{"compound": "mercury tungstate", "space_group": "C2/c, no. 15", "system": "at 300 K", "method": "r²SCAN", "median heat-carrier MFP [nm]": 18, "median group velocity of heat-carrying phonons [km/s]": 1.8, "median phonon lifetime (heat-carrying modes) [ps]": 10}
{"compound": "Al2O3", "space_group": "C2/m", "system": "at 300 K", "method": "r²SCAN", "median heat-carrier MFP [nm]": 39, "median group velocity of heat-carrying phonons [km/s]": 4.9, "median phonon lifetime (heat-carrying modes) [ps]": 6.9}
{"compound": "CsCl-type FeCo", "system": "at 600 K", "method": "r²SCAN", "median heat-carrier MFP [nm]": 26, "median group velocity of heat-carrying phonons [km/s]": 3.0, "median phonon lifetime (heat-carrying modes) [ps]": 7.6}
{"compound": "yttrium sesquichloride", "space_group": "C2/m, no. 12", "system": "at 300 K", "method": "r2SCAN+rVV10", "median heat-carrier MFP [nm]": 23, "median group velocity of heat-carrying phonons [km/s]": 2.2, "median phonon lifetime (heat-carrying modes) [ps]": 10}
{"compound": "Zn3Al2Se6", "space_group": "R3, no. 146", "system": "at 300 K", "method": "r²SCAN", "median heat-carrier MFP [nm]": 140, "median group velocity of heat-carrying phonons [km/s]": 2.2, "median phonon lifetime (heat-carrying modes) [ps]": 58}
{"compound": "X2-erbium monosilicate", "space_group": "C2/c, no. 15", "system": "at 600 K", "method": "r²SCAN", "median heat-carrier MFP [nm]": 14, "median group velocity of heat-carrying phonons [km/s]": 2.5, "median phonon lifetime (heat-carrying modes) [ps]": 5.4}
{"compound": "Mg2Ga2Se3S2", "space_group": "P-3m1", "system": "at 300 K", "method": "r2SCAN+rVV10", "median heat-carrier MFP [nm]": 54, "median group velocity of heat-carrying phonons [km/s]": 2.3, "median phonon lifetime (heat-carrying modes) [ps]": 22}
{"compound": "Ga-1212 (Sr2YCu2GaO7)", "system": "at 600 K", "method": "r²SCAN", "median heat-carrier MFP [nm]": 3.8, "median group velocity of heat-carrying phonons [km/s]": 2.5, "median phonon lifetime (heat-carrying modes) [ps]": 1.8}
{"compound": "La3O4Br", "space_group": "Cmcm, no. 63", "system": "at 300 K", "method": "r²SCAN", "median heat-carrier MFP [nm]": 11, "median group velocity of heat-carrying phonons [km/s]": 2.0, "median phonon lifetime (heat-carrying modes) [ps]": 6.5}
{"compound": "C15 Laves phase TaV2", "system": "at 600 K", "method": "r²SCAN", "median heat-carrier MFP [nm]": 34, "median group velocity of heat-carrying phonons [km/s]": 2.4, "median phonon lifetime (heat-carrying modes) [ps]": 13}
{"compound": "cobalt monogermanide", "space_group": "Pnma, no. 62", "system": "at 600 K", "method": "r²SCAN", "median heat-carrier MFP [nm]": 14, "median group velocity of heat-carrying phonons [km/s]": 2.9, "median phonon lifetime (heat-carrying modes) [ps]": 4.4}
{"compound": "Ca3BiP", "space_group": "Pnma, no. 62", "system": "at 300 K", "method": "r2SCAN+rVV10", "median heat-carrier MFP [nm]": 4.1, "median group velocity of heat-carrying phonons [km/s]": 1.9, "median phonon lifetime (heat-carrying modes) [ps]": 2.0}